r²SCAN gives the C-vacancy pair (C(Si)–V(O)) in quartz (SiO2) [P3221] (charge +2, C1 symmetry, local vibrational mode: the 2nd highest of 2 found about its light atoms) (remark: its lab check passed, but had no case like this; further local modes may be missing) a Δω_harm (¹²C→¹³C at defect C) of -38.8 cm-1.